First-principles data

Pr3RuGe2 (Pnma)
functional: r2SCAN, from the optical spectrum
Drude plasma frequency: 1.51 eV

ordered CuIn0.5Al0.5SeS (P1, no. 1)
functional: r2SCAN's bands fitted to HSE06's (with spin-orbit coupling)
input bandgap (HSE06+SOC): 1.76 eV

Ca3Ga3TaSi2O14 (P321, no. 150)
functional: HSE06 hybrid DFT
theoretical direct band gap: 5.99 eV
theoretical band gap including spin-orbit coupling: 5.87 eV
density ρ: 4.60 g/cc
decomposition energy ΔEd (compound minus competing phases): -6 meV per atom
measured: density = 4.63 g/cm³ (langasite type, single crystal, 298 K)

LuAlO3 (Pnma)
functional: r2SCAN meta-GGA
atomic volume: 9.9 A^3/atom

wolframite-type ScTaO4
functional: r2SCANh
enthalpy of formation: -3.51 eV atom⁻¹

Tb3GaTe2 (C2/m)
functional: r2SCAN meta-GGA
bulk modulus: 59 GPa

kesterite-type Cu2ZnSnSe4
functional: r2SCAN meta-GGA
r2SCAN BTE mean free path Λ50 at 50% thermal conductivity accumulation at 300 K: 226.4 nm
Γ_4ph/Γ_total of heat-carrying phonons at 300 K (r2SCAN, BTE): 16.9 %

ZnIn2SnP4 (I-42m, no. 121)
functional: HSE06+D3
enthalpy of formation: -0.26 eV atom⁻¹